First-principles data

Formula & Symmetry & Case & Functional & Remark & Energy of substitution [eV] \\
\hline
In$_2$SnS$_5$ & P1, triclinic & substitutional Se impurity at the S site (site 2 of 5), 1 in 20 & r²SCAN+SOC & doubtful: it includes the strain energy of another functional's geometry & 0.07 \\
AlPS$_3$Se & P1, triclinic & substitutional Hg impurity at the Al site, 1 in 6 & DFT (PBEsol) & - & 2.92 \\
mitrofanovite Pt$_3$Te$_4$ & - & substitutional Mo impurity at the Pt site (next to 3 Pt and 3 Te), 1 in 12 & r2SCAN meta-GGA & - & 1.49 \\
ordered PbSe$_{0.5}$Te$_{0.5}$ & P2/m, monoclinic & substitutional S impurity at the Se site (site 2 of 2), 1 in 6 & r2SCAN meta-GGA & - & 0.08 \\
Sc2CoAs & Amm2 & Zn substituting for As, 1 in 6 & PET-OMat-S (machine-learned potential) & - & 2.31 \\
SrPdTe & P6$_3$/mmc, hexagonal & substitutional I impurity at the Te site, 1 in 18 & OFR2 & doubtful: it includes the strain energy of another functional's geometry & 1.40 \\
Cu2HgGeS3Se & Cm & Te substituting for Se, 1 in 4 & PET-OMat-S (machine-learned potential) & - & 0.45 \\
ZnMn$_2$Te$_4$ & I4$_1$/amd, tetragonal & substitutional Ga impurity at the Zn site, 1 in 4 & r2SCAN meta-GGA & - & 0.08 \\
A15 Ta3Au & Pm-3n & Nb substituting for Au, 1 in 8 & BEEF-vdW & - & -0.81 \\
SrHfIr2Al & I-4m2 & Ta substituting for Hf, 1 in 5 & PET-MAD-S 1.6 (machine-learned potential) & - & 0.39 \\
Mg$_2$SiO$_4$ & Cmc2$_1$, orthorhombic & substitutional Nb impurity at the Mg site (4-fold site), 1 in 12 & DFT (PBEsol) & - & 5.45 \\
TiTa$_5$C$_3$ & R3, rhombohedral & substitutional Mo impurity at the Ta site (site 2 of 3), 1 in 20 & r2SCAN meta-GGA & - & 0.71 \\